Q: What does r2SCAN on HSE06 geometries give for a nearest-neighbor O$_{\mathrm{i}}$–O$_{\mathrm{i}}$ pair in monoclinic HfO$_2$ (charge +1, spin 1/2, about C1 symmetry, nucleus: O with 1 O at 1.46 Å and 3 Hf at 2.11 to 2.37 Å, part of the defect, 3.79 Å from the atom with the most spin)?
A: The ¹⁷O quadrupole coupling constant is -17.5 MHz and the spin density integrated over the atom's Voronoi cell is -0.001 electrons.